{"formula": "SnGe3C2", "sg": "P3m1", "xc": "LDA", "electronic density of states near the Fermi level (within about 0.2 eV) [states/eV per atom]": 0.151}
{"formula": "Ba2AlTaO6", "sg": "Fm-3m", "case": "+1% uniaxial strain along [001]", "xc": "r²SCAN", "calculated band gap [eV]": 4.0}
{"formula": "MgNb2Ni3", "sg": "P4/mmm", "case": "+0.8% biaxial strain in the (001) plane", "xc": "r²SCAN", "strain along the (001) plane normal [%]": -0.832}
{"formula": "TiTaWC3", "sg": "P-6", "xc": "PET-OMat-S (machine-learned potential)", "formation enthalpy [eV/atom]": -0.2}
{"formula": "SnCdNa2Se4", "sg": "I-4", "xc": "MACE-MPA-0 (machine-learned potential)", "V/N [Å3/atom]": 32}
{"formula": "RuCoNb4Ta4", "sg": "Cmmm", "xc": "HSE06", "calculated band gap [eV]": 0.0}
{"formula": "LaMgNi2Ga2", "sg": "P-3m1", "case": "at 9 GPa", "xc": "r²SCAN", "electronic density of states near the Fermi level (within about 0.2 eV) [states/eV per atom]": 0.531}
{"formula": "CsTlO2", "sg": "R-3m", "case": "-2.25% biaxial strain in the (0001) plane, other dimensions held", "xc": "M05", "calculated band gap [eV]": 3.6}
{"formula": "NaAuTe", "sg": "F-43m", "xc": "r²SCAN", "density ρ [g/cm^3]": 7.446, "average nearest-neighbor distance ⟨d_NN⟩ [Å]": 2.931, "unit-cell edge length a [Å]": 6.768, "average of the 4 shortest interatomic distances from the Au site [Å]": 2.931}
{"formula": "Ag2CaSiS4", "sg": "I-42m", "xc": "PBEsol", "elastic constant C13 [GPa]": 53.17, "elastic constant C33 [GPa]": 51.08, "elastic constant C44 [GPa]": 16.84, "Poisson's ratio (Hill)": 0.415, "polycrystalline P-wave velocity [km/s]": 4.300, "polycrystalline shear wave velocity [km/s]": 1.637}
{"formula": "Ag2Au2CaBa", "sg": "P-3m1", "case": "P = 2 GPa", "xc": "SevenNet-l3i5 (machine-learned potential)", "V/N [Å3/atom]": 26}
{"formula": "wurtzite GaP", "sg": "P63mc", "case": "-0.75% biaxial strain in the (10-10) plane", "experiment": "unstrained GaP (zincblende, F-43m): static permittivity 11.1 (298 K)", "xc": "r²SCAN+D3(BJ)-ATM", "low-frequency dielectric constant": 11}
{"formula": "InB3Sb2As2", "sg": "Amm2", "case": "-4.5% biaxial strain in the (001) plane, other dimensions held", "xc": "HSE06", "calculated band gap [eV]": 0.0}
{"formula": "Mo3NbW", "sg": "R3m", "xc": "r²SCAN", "calculated band gap [eV]": 0.0}
{"formula": "Co2CdP2", "sg": "I4/mmm", "xc": "r²SCAN", "remark": "without LO-TO splitting", "ω_max(Γ) [1/cm]": 457}
{"formula": "Bi2Mg2O7", "sg": "C2/m", "case": "constrained to the Mg2V2O7 lattice", "xc": "HSEsol", "calculated band gap [eV]": 2.3}
{"formula": "D022 NbAl3", "sg": "I4/mmm", "xc": "BEEF-vdW", "V/N [Å3/atom]": 16}
{"formula": "B33 ZrNi", "sg": "Cmcm", "xc": "PET-OMAD-S (machine-learned potential)", "compression modulus [GPa]": 132}
{"formula": "Nb10PbSi", "sg": "C2/m", "xc": "BLYP", "electronic density of states near the Fermi level (within about 0.4 eV) [states/eV per atom]": 0.929}
{"formula": "MnTiBa2O6", "sg": "Fm-3m", "xc": "PBEsol", "remark": "not the ground state", "Poisson's ratio (Hill)": 0.234, "polycrystalline P-wave velocity [km/s]": 7.170, "polycrystalline shear wave velocity [km/s]": 4.223, "θ_D from elastic constants [K]": 608.5}
{"formula": "SnCaN2", "sg": "I-42d", "xc": "PBEsol", "remark": "without LO-TO splitting", "ω_max(Γ) [1/cm]": 647}
{"formula": "Ag5Mg", "sg": "P-62m", "xc": "PBEsol", "out-of-plane (c-axis) ρλ product [10⁻¹⁶ Ω m²]": 9.130}
{"formula": "Rb2KTeF", "sg": "P4/mmm", "xc": "PBEsol+D3(BJ)", "V/N [Å3/atom]": 29}
{"formula": "HfPt2S2Se4", "sg": "P3m1", "xc": "r²SCAN+D3(BJ)", "calculated direct gap E_g,dir [eV]": 1.101}
{"formula": "CuGeSbTe", "sg": "R3m", "xc": "r²SCAN+D3(BJ)-ATM", "formation enthalpy [eV/atom]": 0.0}
{"formula": "Zn5Be3S5Se3", "sg": "P3m1", "xc": "PBEsol", "elastic constant C13 [GPa]": 45.32, "elastic constant C33 [GPa]": 161.4, "elastic constant C44 [GPa]": 31.53, "Poisson's ratio (Hill)": 0.295, "polycrystalline P-wave velocity [km/s]": 5.456, "polycrystalline shear wave velocity [km/s]": 2.940}
{"formula": "AlScN2", "sg": "Pmmn", "case": "+3% uniaxial deformation along [100]", "xc": "DD-RSH-CAM", "calculated band gap [eV]": 2.4}
{"formula": "Mo3Ta4", "sg": "P6/mmm", "xc": "PBEsol", "V/N [Å3/atom]": 17}
{"formula": "ZnCo2Nb", "sg": "Fm-3m", "case": "+2.4% biaxial (001) strain at constant perpendicular cell length", "xc": "r²SCAN", "net magnetic moment μ [μ_B/atom]": 0.3}
{"formula": "Hf2H4SeS3", "sg": "Cm", "xc": "HSE06+D3(BJ)", "formation enthalpy [eV/atom]": -1.0}
{"formula": "antifluorite Rb2Se", "sg": "Fm-3m", "xc": "r²SCAN", "lowest q = 0 optical phonon frequency ν_opt (minus sign if imaginary) [1/cm]": 76.53, "directionally averaged lattice thermal conductivity κ_L at 300 K [W/(m K)]": 2.109, "average lattice thermal conductivity of the isotopically pure crystal at 300 K [W/(m K)]": 2.122}
{"formula": "TiZr3N2", "sg": "Amm2", "xc": "r²SCAN", "electronic density of states near the Fermi level (within about 0.2 eV) [states/eV per atom]": 0.467, "direction-averaged Drude plasma frequency [eV]": 3.674, "ρ × λ (directional average) [10⁻¹⁶ Ω m²]": 15.53}